Calculated properties

compound; symmetry; system; method; electron affinity [eV]
CsAcTe2(11-20) surface; R-3m; film thickness 7.2 Å; r²SCAN; 2.36